Crystal; Space group; System; Theory; Remark; Result
La4CoAg2 intermetallic; C2/m; -; DFT-PBEsol; -; lowest optical phonon frequency at Γ (imaginary shown as negative) 33.90 1/cm
V2CrS4Se2; P3m1; -; DFT (LDA); doubtful: it includes the strain energy of another functional's geometry; enthalpy of formation -0.87 eV/atom
Th4N2Bi2SO; C222; biaxial ε∥ = +1.5%, (100) plane; DFT-r2SCAN; -; calculated band gap 0.46 eV
zirconium titanium bismuth antimonide Zr2Ti2BiSb; I4mm; -; DFT-PBEsol; -; "electronic density of states near the Fermi level (within about 0.2 eV) 0.641 states/eV per atom; GH 42.91 GPa; Young's modulus E in the Hill approximation 115.0 GPa; elastic stiffness constant C11 157.9 GPa; elastic stiffness constant C12 100.6 GPa; elastic stiffness constant C13 92.51 GPa"
C16H4Cl4N4; P-1; P = 1.5 GPa; HSE06+D3; -; "lattice parameter a 5.664 Å; b lattice parameter 6.124 Å; cell parameter along the c axis 10.01 Å; mass per unit volume 1.972 g/cm3; mean distance to the closest neighbouring atom 1.312 Å; distance from chlorine to the closest atom in its first coordination shell 1.700 Å"
Ni2AuIn2 intermetallic; P3m1; P = 16 GPa; DFT-r2SCAN; -; electronic density of states near the Fermi level (within about 0.2 eV) 0.450 states/eV per atom
Hf4CdC2As; P-6m2; -; DFT (LDA); -; electronic density of states near the Fermi level (within about 0.2 eV) 0.530 states/eV per atom
tantalum manganese sulfide TaMn2S6; C2/m; spin polarization neglected; r²SCAN+D3(BJ); -; "electronic density of states near the Fermi level (within about 0.4 eV) 0.898 states/eV per atom; energy referenced to the solution from a ferromagnetic initial guess 1324 meV per Mn atom"
C8H10N14O4; P-1; +2% biaxial strain in the (001) plane; rVV10; -; calculated minimum direct band gap 1.925 eV
Hg2Cd3S3Se2; R3m; -; DFT-r2SCAN; -; enthalpy of formation -0.54 eV/atom
C20H17N3O3; P1; -; MGGAC; -; calculated minimum direct band gap 3.395 eV
iridium aluminum silicide Ir6Al5Si; Cmmm; -; DFT-PBEsol; -; lowest optical phonon frequency at Γ (imaginary shown as negative) 64.87 1/cm